First-principles data

Formula; System; Method; Mean Bader charge before the modification (surface O bonded to 1 H of the added atoms) [e]; Mean Bader charge after the modification (surface O bonded to 1 H of the added atoms) [e]; Mean length of the intact back bonds to Hf before the modification (surface O bonded to 1 H of the added atoms) [Å]; Mean length of the intact back bonds to Hf after the modification (surface O bonded to 1 H of the added atoms) [Å]
hydroxyl-terminated monoclinic HfO2(001) with 7.6 bridging OH/nm², loaded with 1.9 HF/nm²; A = 1.05 nm² per surface cell; r2SCAN+rVV10; -1.28; -1.28; 1.985; 2.148